DFT results

Within HSE06, tetragonal NpNi2Si2 (I4/mmm) is found to have a theoretical bandgap energy of 0.0 eV.
monoclinic ZrTi3Co2Ge2 (Pm) was studied in optB88-vdW, where its theoretical bandgap energy equals 0.0 eV.
cubic Co8Mn3FeGa4 (Pm-3m) was studied in HSE06, where its theoretical bandgap energy equals 0.0 eV.
orthorhombic Cu2CdTiSe4 (Pmm2) was studied in HSE06, where its theoretical bandgap energy equals 1.1 eV.
kyanite (Al2SiO5) ((100)-plane biaxial strain: -2.4%) was studied in PBEsol, where its theoretical bandgap energy equals 5.8 eV. In the lab, unstrained Al2SiO5 (kyanite, P-1) shows a band gap of 9.4 eV (300 K, normal-incidence specular reflectance).
Within r2SCAN, cubic Bi6In2N (Fm-3m) is found to have a theoretical bandgap energy of 0.0 eV.
Within HSE12s, B1 neptunium monosulfide ((001)-plane biaxial strain: +2.4%) is found to have a theoretical bandgap energy of 0.0 eV.
Within PBEsol+DMFT, Mo2Ru7Co3 (Pm) is found to have a theoretical bandgap energy of 0.0 eV.